Calculated properties

PBEsol gives Si: the Si(001) surface with 1 As, 1 Si and 2 H added, structure b66d82 an energy change from the start of -2.45 eV.